DFT results

Formula	Space group	System	Theory	Lattice constant a [Å]	Lattice constant c [Å]	Mean distance from the doped site to its 5 nearest neighbours [Å]	Change in volume per atom [%]
hexagonal ZrWN2	P-6m2, No. 187	Ti-on-Zr substitution, site fraction 1/8	DFT (r2SCAN)	3.642	4.395	2.043	-1.433